First-principles data

r2SCAN run on GaSe grown at 900 °C and anion share 1 with Cd and Te doping concentrations of 10^16.6 and 10^20.7 cm⁻³ finished: log₁₀ of the free-hole density n_h in cm⁻³ = 16.44, log10 of the compensating charge density in e/cm³ = 14, dopant supersaturation = -0.0845 eV
HSE (33% exact exchange) defect energies in mass action run on SnSe, doped with 10^18.9 cm⁻³ Na, grown at 400 °C with anion share 1 finished: log₁₀ of the free-hole density n_h in cm⁻³ = 18.95, dopant supersaturation = -0.0884 eV
HSE run on tetragonal As1 F6 Li1 (#84) finished: calculated bandgap = 8.37 eV
PBEsol run on Ge: the Ge(001) surface with 1 O, 2 P and 2 H added, structure ea0339 finished: energy relative to the initial configuration = -0.34 eV
r²SCAN run on Y5Ni2In (I4/mcm) finished: mean atomic volume = 24.9 Å³ per atom
HSE run on orthorhombic Cd2 F6 Pd1 (#64) finished: calculated bandgap = 3.55 eV
r2SCAN+rVV10 run on cubic Hf2 Pd1 Tc1(110) surface (#225) finished: vacuum work function = 4.42 eV
r²SCAN run on tetragonal F4 K1 Tl1 (#123) finished: mean atomic volume = 15.1 Å³ per atom
r2SCAN run on crystal of SnS grown at anion share 1 and a temperature of 450 °C, with lithium doping of 10^18.82 per cm³ (remark: in holes, at the solubility limit) finished: log₁₀ of the upper limit on doping in cm⁻³ = 20.45
r²SCAN run on cubic LaOF (#216) finished: signed distance to the hull of all other phases (positive above) = 49 meV per atom
HSE06 defect energies in mass action run on InSe, doped with 10^17.9 cm⁻³ Cd, grown at 650 °C with anion share 1 finished: dopant supersaturation = 0.283 eV
HSE run on wurtzite AlSb finished: calculated smallest direct gap = 1.62 eV; vs measured: AlSb (zincblende, F-43m): smallest direct gap = 2.22 eV (298 K, electroreflectance)